Calculated properties

At the DD-RSH-CAM level, Pt_i in ordered Mg0.75Cd0.25Te (#215) (an ordered alloy) (remark: a lower state may be missing; this method missed its lab check on levels) shows an emission width at 300 K (electron capture at charge +1) of 0.35 eV.
At the DD-RSH-CAM level, K_i in C-type Dy2O3 (remark: a lower state may be missing; the carriers may be the host's own; this method missed its lab check on levels) shows an emission width at 300 K (hole capture at charge 0) of 0.65 eV.